compound  space group  system  method  remark  density of states within about 0.2 eV of the Fermi energy [states/eV per atom]
(10-10) Sc3Pd2Al3Si surface  P-62m  6.1 Å thin film  r2SCAN+SOC  doubtful  0.732